Computed values

amorphous InGaZnO4, random O atom, defect-free by r2SCAN with a full core hole (remark: such values missed their lab check; a learned potential made the glass) -> O K-edge XAS onset energy averaged over 64 sites (at a cross section of 0.25 Mb, broadened by 1 eV, aligned to the experimental ZnO peak) 532.16 eV, minimum O K-edge absorption onset over 64 sites (cross-section threshold 0.25 Mb, 1 eV broadening, calibrated to the measured ZnO peak) 531.16 eV, onset energy E_onset of the O K absorption edge at 0.25 Mb (largest of 64 site values, 1 eV broadening, calibrated against the measured ZnO peak) 533.13 eV, 1σ spread in the O K-edge onset energy across 64 sites 0.45 eV, mean O K-edge onset energy of the 5 sites coordinated by 2 Ga and 1 Zn (at a cross section of 0.25 Mb, 1 eV broadening, aligned to the experimental ZnO peak) 532.73 eV, ⟨E_onset⟩ of the O K edge (mean of 6 sites coordinated to 2 In + 1 Ga + 1 Zn, σ_abs = 0.25 Mb, broadening 1 eV, aligned to exp. ZnO peak) 532.05 eV